DFT results

Task: estimate the harmonic transition-state theory on r2SCAN+rVV10//rev-vdW-DF2 result for the reaction Ru(OH)F4* + H* → RuF4* + H2O* on the Ru(0001) surface (remark: the same calculation in rev-vdW-DF2 missed its lab check on barriers; the saddle is only one stage's, and another may be higher; DFT didn't follow the whole path).
Answer: log10 of the forward rate constant in s⁻¹ (200 °C, per site at unit coverages) 0.1, log10 of the forward rate constant in s⁻¹ (300 °C, per site at unit coverages) 2.5, log10 of the forward rate constant in s⁻¹ (400 °C, per site at unit coverages) 4.2 and log10 of the backward rate constant in s⁻¹ (300 °C, per site at unit coverages) 4.9